Computed values

1. Sc4Ir3Al in P4/mmm: r²SCAN DOS at E<sub>F</sub> 0.33 per eV per atom
2. Y<sub>3</sub>Au<sub>2</sub>Ga in #123: r²SCAN color coordinate L* 78, CIE 1976 a* coordinate 1, yellowness (b*) 7, chroma C* 7
3. CrAsS in #29: HSE06 calculated band gap 1.7 eV
4. La2Fe3Al9 in C2/c: r²SCAN shortest Fe–Al distance 2.58 angstrom, shortest Al–Al distance 2.60 angstrom, shortest La–Al distance 3.10 angstrom
5. Hf3Te2 in I4/mmm: r²SCAN+rVV10 Hf 5d PDOS at E<sub>F</sub> (states/eV/Hf atom) 0.55, Te 5s PDOS at E<sub>F</sub> (states/eV/Te atom) 0.015, Te 5p PDOS at E<sub>F</sub> (states/eV/Te atom) 0.062
6. CoUO<sub>4</sub> in #74: r²SCAN+U largest sphere-integrated spin magnetisation 2.57 μB, min E(other magnetic orders) − min E(altermagnetic orders) -3.9 meV per magnetic atom
7. NiAu<sub>6</sub>Zn<sub>2</sub> in #12: r²SCAN V/N 16 Å^3/atom
8. Cs<sub>2</sub>SnTe<sub>4</sub> in #62: HSE06 calculated band gap 1.2 eV